Calculated properties

At the GGA-PBEsol level, HfZr3NbN5 (I4mm) (remark: doubtful) shows a density of states within about 0.2 eV of the Fermi level of 0.342 states/eV per atom. At the GGA-PBEsol level, a neutral vacant F site (next to 1 Ag, 1 Bi and 1 Sr) in SrAg2BiF8 (P-1) (36-atom supercell) (remark: doubtful: the average over energy may be far from the value at the Fermi level itself, and can even change the other way) shows a density of states within about 0.4 eV of the Fermi level of 0.509 states/eV per atom. According to HSE, a neutral Al-on-Fe antisite in FeAl2 (Fd-3m) (24-atom cell, Al-rich) (remark: doubtful: it includes the strain energy of another functional's geometry) has a formation energy of -0.01 eV. At the r2SCANh level, a neutral vacant In site (site 4 of 5) in In5GaAs3Sb3 (P3m1) (36-atom supercell) shows a calculated gap between filled and empty levels of 0.000 eV and a largest spin moment on one atom of 0.114 μB. According to SevenNet-l3i5 (machine-learned potential), Ag8Si3GeS12 (P1) has a volume of 22.4 Å³/atom. At the r²SCAN level, InGa2AlP4 (P-42m) shows a lattice constant a of 5.561 Å, a lattice constant c of 5.580 Å, a density of 3.899 g/cm³, a mean distance to the nearest neighbour of 2.395 Å and a mean distance from P to its 4 nearest neighbours of 2.412 Å. According to WC, a thin (101)-oriented layer of Ag2In (t_film ≈ 8 Å, surface ∥ parent {610}_cubic, outermost In → Bi) has a work function of 4.06 eV. According to MACE-MPA-0 (machine-learned potential), an As atom occupying an O lattice site (site 5 of 5) in barium titanate (BaTiO3) (C222_1) (1 out of 18) has a substitution energy of 6.70 eV. At the TASK level, an Ir atom occupying a Ti lattice site in LiNbO3-type magnesium titanate (R3c) (25% Ir doping) shows a net spin moment of the cell of 1 μB and a largest spin moment on one atom of 0.671 μB. At the GGA-PBEsol level, Cr2Mn (P-3m1) shows a formation energy of 0.03 eV/atom. At the WC level, rutile-type palladium(II) fluoride(001) surface (P4_2/mnm) (3.5 Å thick film) shows a density of states within about 0.2 eV of the Fermi level of 0.572 states/eV per atom. According to r²SCAN, Sc5Sb2P2Se (C2/m) has a formation energy of -1.47 eV/atom. According to PET-OMat-S (machine-learned potential), a neutral Rh-on-Sb antisite in Nb2Rh2InSb (I-42d) (24-atom cell, from the pure elements) has a formation energy of 3.11 eV. According to MS1, a neutral vacant C site (site 2 of 3) in Hf3Ta2C5 (C2/m) (30-atom supercell) has a density of states within about 0.4 eV of the Fermi level of 0.235 states/eV per atom. According to SevenNet-0 (machine-learned potential), TiTaIn2(110) surface (P4/mmm) (8.3 Å thick film) has a surface energy of 1.17 J/m2. According to GGA-PBEsol, a neutral vacant Sb site (next to 3 Al and 1 Ga) in Ga3AlAs3Sb (R3m) (48-atom cell, μi = μi(pure element)) (remark: doubtful) has a formation energy of 2.00 eV. At the HSE level, Nb8Ni(100) surface (I4/mmm) (4.8 Å thick film) (remark: doubtful) shows a density of states within about 0.2 eV of the Fermi level of 0.705 states/eV per atom. At the r²SCAN level, a neutral Cu-on-Au antisite (11-fold site) in MnAu5Cu (P4/mmm) (28-atom cell, μi = μi(pure element)) (remark: doubtful: it includes the strain energy of another functional's geometry) shows a formation energy of 0.22 eV. At the v2-sregTM level, TaVRuAl(110) surface (F-43m) (8.7 Å thick film) shows a work function of 4.68 eV. According to GGA-PBEsol, the (110) surface of Fe3Co3Ni (I4mm) (6.9 Å film) has a net magnetic moment of 1.96 μB/atom. According to r²SCAN, CuAgIn4As2Te4 (C222) has a mean distance from Ag to its 4 nearest neighbours of 2.760 Å. According to HSE, a neutral vacant Pb site (site 2 of 2) in MgPb3Sn2Te6 (P-1) (36-atom supercell) has a calculated widest gap near the Fermi level of 0.953 eV and a calculated gap between filled and empty levels of 0.000 eV. At the MS0 level, MnP-type platinum monogermanide(110) surface (9.4 Å thick film) shows a work function of 4.78 eV. At the DFT-LDA level, NiAg2Al3 (P-6m2) shows a density of states within about 0.4 eV of the Fermi level of 0.312 states/eV per atom.